Calculated properties

compound & case & functional & remark & out-of-plane electric field in the film (negative if it opposes the polarization) [MV/cm] \\
\hline
short-circuited Mo(110)/Hf0.5Zr0.5O2(001)/Mo(110) capacitor with a polar Pca2_1 film & film: ordered alloy of 8 cation planes, biaxial strain: +2%, electrodes: bcc Mo strained to the film, interfaces: abrupt, single domain, P reference: cubic fluorite & PBEsol on r²SCAN+rVV10 geometries & not checked against measurements & -0.5 \\
a shorted capacitor of wurtzite AlN (0001) between SrO-ended SrNbO3(001) electrodes & 8 cation planes thick, cubic perovskite SrNbO3 strained to fit the film, abrupt single-domain model & RPBE on r²SCAN+rVV10 geometries & not checked against measurements; the electrode is strained by up to 5.7%; an electrode reconstructed; sensitive to spin & -16.8 \\